crystal & space group & functional & remark & harmonic average of the effective mass of holes over crystal directions [m₀] \\
\hline
Pb4SSeTe2 & P2/m & PBEsol & doubtful & 0.122 \\
TiSiC₂ & P3m1, No. 156 & LDA & - & 1.380 \\